First-principles data

Within r2SCAN+rVV10//rev-vdW-DF2, solid Al2Ni(acac)4(OiPr)4 (molecular crystal, space group Ccce, 2 formula units per primitive cell) (remark: the same calculation in rev-vdW-DF2 missed its lab check on differences between like compounds; melting and decomposition are ignored; a very soft mode may overstate the entropy and pressure) is found to have a log10 VP (Pa, 25 °C) of -11.7, a log10 VP (Pa, 200 °C) of 0.6, a log10 VP (Pa, 250 °C) of 2.5, a log10 VP (Pa, 300 °C) of 4.2 and a T_sub at a vapor pressure of 1 Torr of 512 K.

Within r2SCAN-D4//rev-vdW-DF2, solid Fe2(C3H6Se2)(CO)6 (C3H6Se2 has SMILES [Se-]CCC[Se-]) (molecular crystal, space group P21, 2 formula units per primitive cell, an ordered model of a disordered crystal) (remark: the same calculation in rev-vdW-DF2 missed its lab check on differences between like compounds; melting and decomposition are ignored; this method overstates metal-organics' vapor pressures, on average over tenfold) is found to have a log10 VP (Pa, 25 °C) of -0.1, a log10 VP (Pa, 75 °C) of 2.3, a log10 VP (Pa, 125 °C) of 4.2 and a T_sub at a vapor pressure of 1 Torr of 343 K.

solid Co(hfac)2(H2O)2 (molecular crystal, space group C2/c, 2 formula units per primitive cell) was studied in r2SCAN-D4//rev-vdW-DF2 (remark: the same calculation in rev-vdW-DF2 missed its lab check on differences between like compounds; melting and decomposition are ignored; this method overstates metal-organics' vapor pressures, on average over tenfold; the crystal has an imaginary mode; a very soft mode may overstate the entropy and pressure), where its log10 VP (Pa, 25 °C) equals -8.9, its log10 VP (Pa, 125 °C) equals -1.4, its log10 VP (Pa, 175 °C) equals 1.1, its log10 VP (Pa, 225 °C) equals 3.0 and its T_sub at a vapor pressure of 1 Torr equals 474 K.